A15 Mo3Ge, W_Mo center, W doping level: 8.33% by HISS => electronic DOS in a window of about ±0.4 eV centered on the Fermi energy 0.382 states/eV per atom